{"formula": "splitting of the Si–Si bond of the SiGe model cluster SiF₃-Si(SiH₃)₂GeH₃ in water with HF₂⁻ as the etching species", "case": "with 3 extra explicit water molecules and 1 M etchant, via an associative route", "xc": "ωB97M-V/C-PCM//B3LYP-D4", "remark": "this method missed its lab check", "Gibbs free energy of the product complex relative to the separated reactants at 25 °C [kJ mol⁻¹]": -133.6}
{"formula": "diffusive transport of carbon along the Σ5[001](210) symmetric tilt GB in tungsten (bcc)", "xc": "GGA-PBEsol", "remark": "the same calculation in r2SCAN missed its lab check", "barrier to interstitial diffusion of C along [12̄0] [eV]": 2.04}
{"formula": "(110) face of silicon with one hydrogen atom chemisorbed on every outermost atom", "case": "reaction Si-H* + Si2Cl6 → Si-Si(SiCl3)Cl2* + HCl (ligand exchange on a hydrogen-ended surface; SiCl3 = trichlorosilyl), computational cell spanning 1.25 nm^2", "xc": "HSE06-D3(BJ)//r2SCAN+rVV10 with a ωB97M-V cluster correction", "remark": "not checked against measurements", "adsorption energy E_ads of the reactant (negative = exothermic) [eV]": -0.52, "reaction energy from separated reactants to separated products [eV]": 0.62, "reaction energy ΔE from non-interacting reactants to adsorbed products, desorption not included [eV]": 0.42, "ΔE_des (gaseous product) [eV]": 0.20}
{"formula": "amorphous In-Ga oxide (In:Ga = 1:2)", "case": "O atom (bonded to 2 In and 1 Ga at 1.86 to 2.10 Å), defect-free, quenched sample 3", "xc": "r2SCAN with semicore states", "remark": "such values missed their lab check; a learned potential made the glass", "¹⁷O quadrupolar coupling constant C_Q [MHz]": 6.12}
{"formula": "non-crystalline In-Ga oxide of metal composition In:Ga = 1:1", "case": "O atom (bonded to 2 In and 2 Ga at 1.89 to 2.27 Å), quenched sample no. 5, free of defects", "xc": "LAK on r2SCAN geometries", "remark": "such values missed their lab check; a learned potential made the glass", "¹⁷O quadrupolar coupling constant C_Q [MHz]": -3.11}
{"formula": "diamond-cubic germanium", "sg": "Fd3̄m", "case": "S_Ge–Oᵢ complex, at the measured lattice, charge +1, spin 1/2, about C1 symmetry, nucleus: Ge with 3 Ge at 2.43 to 2.45 Å, with the most spin", "xc": "r2SCAN on HSE06 geometries", "integrated spin magnetization in the atom's Voronoi volume [electrons]": 0.401}
{"formula": "monoclinic hafnia", "sg": "P2₁/c", "case": "Mg_Hf–Sn_Hf complex, charge -1, spin 1/2, about C1 symmetry, nucleus: O with 2 Hf at 1.98 to 2.01 Å and 1 Mg at 2.13 Å, 2.73 Å from the atom with the most spin", "xc": "r2SCAN on HSE06 geometries", "remark": "this charge is never the stable one; in a test radical the isotropic part was over 25% off the all-electron value", "¹⁷O hyperfine coupling (Axx + Ayy + Azz)/3 [MHz]": -8.92, "A_dip(¹⁷O) (A∥ = A_iso + 2A_dip) [MHz]": -9.41}
{"formula": "hydroxylated α-cristobalite SiO₂(101) (single silanols, 4.9 OH/nm²)", "case": "Y atom (in C12H14Y; bonded to 10 C, and to 2 O of the surface) of the adsorbed product of the step O-H* + Y(MeCp)3 → O-Y(MeCp)2* + MeCpH, adsorbate coverage of 0.61 per nm²", "xc": "r2SCAN ΔSCF on r2SCAN+rVV10 geometries", "remark": "not checked against measurements; the product may have lower forms; less sure for a transition metal in a compound", "core-level Y 3d5/2 binding-energy shift (relative to Y bonded to 15 C in gaseous Y(MeCp)3) [eV]": -0.14, "initial-state part of the Y 3d5/2 shift (relative to Y bonded to 15 C in gaseous Y(MeCp)3) [eV]": 0.11, "final-state (screening) part of the Y 3d5/2 shift (relative to Y bonded to 15 C in gaseous Y(MeCp)3) [eV]": -0.25}
{"formula": "Si–N bond-breaking reaction of Si(OH)₂F-NHSiH₃ (a cluster representing silicon nitride) with HF and H₃PO₄ in water", "case": "with 3 extra water molecules treated explicitly, 1 mol L⁻¹ preassembled etchant, via an associative pathway", "xc": "ωB97M-V/C-PCM//B3LYP-D4", "remark": "this method missed its lab check", "free energy of the pre-reaction complex with respect to the isolated reactants at 25 °C [kJ mol⁻¹]": 20.7, "relative Gibbs energy of TS1 (Si-O formation, 25 °C, separated reactants taken as zero) [kJ mol⁻¹]": 57.6, "Gibbs free energy of the first intermediate (adduct) relative to the separated reactants at 25 °C [kJ mol⁻¹]": 10.7, "Gibbs free energy of TS2 (Si–F bond formation with H transfer) relative to the separated reactants at 25 °C [kJ mol⁻¹]": 54.5, "free energy of intermediate 2 (an adduct) with respect to the isolated reactants at 25 °C [kJ mol⁻¹]": -11.5, "G_rel of the 3rd TS (Si-O bond-breaking step, T = 25 °C, zero at isolated reactants) [kJ mol⁻¹]": 11.6}
{"formula": "InP", "sg": "F-43m", "case": "ordered alloy with Ge on 1 of 8 In sites, neutral In7GeP8 cell of symmetry F-43m, in shear on (111) along [11-2], other stresses relaxed", "xc": "RPBE", "shear stress based on instantaneous area at a shear strain γ of 1.4% [GPa]": 0.29, "shear stress based on instantaneous area at a shear strain γ of 3.5% [GPa]": 0.71, "shear stress based on instantaneous area at a shear strain γ of 7% [GPa]": 1.32, "shear stress based on instantaneous area at a shear strain γ of 10.5% [GPa]": 1.83, "shear stress based on instantaneous area at a shear strain γ of 14% [GPa]": 2.25, "shear stress based on instantaneous area at a shear strain γ of 17.5% [GPa]": 2.62}
{"formula": "Cu at the coincidence interface of Ir(111) with N-terminated wurtzite AlN(000-1)", "case": "substituting on the most compressed Ir site, one solute atom per 0.77 nm², matched at 4:3 surface cells, rotated by 30°, AlN strained by 1% and 1%", "xc": "r²SCAN", "remark": "not checked against measurements; an idealized interface, with no sites tried inside the AlN", "solute binding energy relative to a substitutional site in bulk Ir, negative if bound [eV]": 0.46}
{"formula": "pristine (010) facet of β-phase Ga₂O₃", "case": "Ga atom (in C4H10Ga; bonded to 2 C, and to 2 O of the surface) of reacted GaEt3 (split into C4H10Ga (on O) and C2H5 (on Ga)), adsorbate coverage of 0.73 per nm²", "xc": "PBEsol ΔSCF on r2SCAN+rVV10 geometries", "remark": "its lab check passed, but had no case like this; the surface is metastable, as it has a lower form; its calibration, in a metal, may not carry over; other products may be lower", "BE(Ga 2p3/2) relative to E_vac of the surface prior to adsorption (single-line experimental calibration) [eV]": 1122.73}
{"formula": "glassy LaAlO₃", "case": "reaction Al-O + H2O → Al-OH + H-O of one molecule with one Al-O bond, single representative site, bond length 1.73 Å, nearest neighbors 4 O for the attacked Al and 2 Al and 2 La for the leaving O, whose other bonds lie at 84°, 118° and 131° to the breaking bond", "xc": "PBE0-D3(BJ) on r2SCAN+rVV10 geometries", "remark": "barely checked against measurements; a learned potential made the glass; other bonds change too; probably about 0.2 eV too low, to judge by coupled cluster on molecules; the search is unsure in glasses with a metal; includes the molecule's move from another atom, where it may react more easily; the attacked bond doesn't fully break", "activation energy relative to the molecule's lowest-energy state next to the bond [eV]": 1.46}
{"formula": "added iridium atom in amorphous SiOₓ at x = 1.75", "case": "q = -1, midgap Fermi level, mean over the most stable site in each supercell", "xc": "PBEsol on r2SCAN geometries", "remark": "not checked against measurements; the glass is a bond-switching model", "solution energy referenced to bulk Ir [eV]": 2.74, "E_sol vs. isolated Ir atom [eV]": -5.63}
{"formula": "chlorinated α-Al2O3(0001), with 5.1 terminal Cl and 5.1 bridging OH per nm²", "case": "reaction O-H* + HfCl4 → O-HfCl3* + HCl (first ligand exchange), 1.37 nm² cell", "xc": "transition-state theory on r2SCAN+rVV10", "remark": "this method missed its lab check on barriers", "log_10 r for barrier crossing from the gas phase (r in s⁻¹ per unoccupied site, p = 1 Torr, T = 100 °C)": -21.0, "log_10 r for barrier crossing from the gas phase (r in s⁻¹ per unoccupied site, p = 1 Torr, T = 200 °C)": -16.6, "log_10 r for barrier crossing from the gas phase (r in s⁻¹ per unoccupied site, p = 1 Torr, T = 300 °C)": -13.6, "log_10 r for barrier crossing from the gas phase (r in s⁻¹ per unoccupied site, p = 1 Torr, T = 400 °C)": -11.5, "log10 surface reaction rate constant (s⁻¹, from the adsorbed state, 100 °C)": -12.8, "log10 surface reaction rate constant (s⁻¹, from the adsorbed state, 200 °C)": -7.4}
{"formula": "cubic trimolybdenum silicide (Mo₃Si)", "sg": "Pm3̄n", "case": "P bound to the Mo vacancy, P adjacent to 6 Mo and 3 Si", "xc": "PBEsol on rescaled r2SCAN geometries", "remark": "not checked against measurements", "binding energy Eb between the vacancy and the P interstitial (zero-point vibrations omitted, positive if binding is favourable) [eV]": 6.48, "vacancy trap binding energy for the phosphorus interstitial (attraction positive, r2SCAN ZPVE included) [eV]": 6.50}
{"formula": "elementary step H₂O₂_ad → 2 OH_ad on Ir(111) with an O precoverage of 9.7 × 10¹⁴ atoms/cm²", "case": "periodic surface cell of 1.03 square nanometres", "xc": "harmonic transition-state theory on RPBE//rev-vdW-DF2", "remark": "the layer rearranges into a higher form than its reference, and a lower one may exist; a structure isn't fully relaxed; the search may have missed a lower arrangement of the layer", "log10 of the reverse rate coefficient in s⁻¹ per surface site at 300 °C, for unit coverages of the reacting species": -3.3}
{"formula": "non-crystalline Ga-Zn oxide of metal composition Ga:Zn = 2:1", "case": "O atom (neighbours Ga at 1.89 Å (which has 5 O), Ga at 1.90 Å (4 O), Zn at 2.02 Å (4 O), Zn at 2.09 Å (4 O); 3.89 Å from the defect) at an O vacancy (charge +2; the missing O was bonded to 2 Ga and 2 Zn; nearest metals Ga at 2.1 Å, Ga at 2.3 Å, Zn at 2.4 Å, Zn at 2.7 Å and Ga at 3.6 Å), 1 eV broadening, energies calibrated against the measured ZnO peak", "xc": "LAK with a full core hole on r2SCAN geometries", "remark": "not checked against measurements; a learned potential made the glass", "oxygen K-edge photoabsorption cross section at peak 1 of 3 [Mb]": 0.89, "peak absorption cross section at the oxygen K edge (2nd peak out of 3) [Mb]": 1.07, "oxygen K-edge X-ray absorption cross section at peak 3 of 3 [Mb]": 1.01}
{"formula": "polar orthorhombic (Pca21) ZrO2 with Sr on 6.25% of the cation sites and Nb on 12.5% of the cation sites", "case": "stress-free, one quasi-random Zr26Nb4Sr2O64 cell, uniform polarization reversal with oxygen crossing the cation planes, through Pbcm", "xc": "r2SCAN+rVV10", "remark": "not checked against measurements", "barrier height for polarization switching [meV per formula unit]": 116.0, "E_reversed − E_initial (dopants fixed in place) [meV per formula unit]": 2.7, "spontaneous polarization Ps (half the switched charge along c) [μC/cm2]": 72.6}
{"formula": "HfZrO4", "sg": "Pc", "case": "Al on Zr's site next to N on O's site, polar orthorhombic phase, Hf and Zr in alternate (001) planes, charge -1, spin 1/2, on the O site with 1 Hf and 2 Zr at a mean 2.11 Å, about C1 symmetry, nucleus: O with 1 Al at 2.01 Å, 1 Zr at 2.01 Å and 1 Hf at 2.12 Å, 2.64 Å from the atom with the most spin", "xc": "r2SCAN on HSE06 geometries", "electric quadrupole interaction constant eQV_zz/h of O-17 [MHz]": -1.53, "integrated spin magnetization in the atom's Voronoi volume [electrons]": 0.026}
{"formula": "an extra C atom in amorphous W4N", "case": "in one cell, at the most stable site, with nearby atoms W 2.14, W 2.14, W 2.17, W 2.26, W 2.29, W 2.42, W 2.43 Å away, without zero-point energy", "xc": "RPBE on rescaled r2SCAN geometries", "remark": "not checked against measurements; a learned potential made the glass", "lowest-energy-site solution energy per atom vs. diamond [eV]": -1.02}
{"formula": "adatom of Cl on free-standing puckered monolayer GeSe", "xc": "rev-vdW-DF2", "remark": "a carrier spreads over the cell; one charge is never the lowest in HSE06 (negative U); its spin or shape changed in this method; such values missed their lab check", "ε(+1/0) − Ev [eV]": -0.34, "donor ionization energy (+1/0) [eV]": 1.53, "absolute (+1/0) transition level (vacuum level = 0) [eV]": -5.06, "acceptor ionization energy (0/-1) [eV]": 0.34, "Ec − ε(0/-1) [eV]": 0.85, "absolute (0/-1) transition level (vacuum level = 0) [eV]": -4.37}
{"formula": "fluorinated rutile SnO2(110), with 9.3 F per nm²", "case": "ligand transfer F* + Sn(acac)2 → acac* + SnF(acac), which hands acac to a top Sn atom (originally bonded to 5 O and 1 F), 1.29 nm² cell", "xc": "rev-vdW-DF2//r2SCAN+rVV10", "remark": "not checked against measurements; sensitive to the slab's thickness", "reaction energy from the separated reactants to the separated products [eV]": -0.10, "final-state energy before desorption, relative to the separated reactants [eV]": -0.96, "E_des(product) [eV]": 0.86}
{"formula": "amorphous multicomponent oxide with In, Ga and Zn cations in a mole ratio of 2:1:2", "case": "O atom (bonded to 1 Ga and 3 Zn; 2.74 Å from the defect) at an O vacancy (charge 0; the missing O was bonded to 1 In, 1 Ga and 1 Zn; nearest metals Ga at 1.7 Å, Zn at 1.8 Å, Zn at 2.6 Å, In at 2.9 Å and Ga at 3.7 Å)", "xc": "r²SCAN", "remark": "not checked against measurements; a learned potential made the glass; with the core hole its sign may differ", "O 1s binding energy shift without final-state effects, relative to the O average in the defect-free film [eV]": 0.23, "ΔEB(O 1s, initial state) with respect to the same site in the defect-free cell [eV]": -0.26}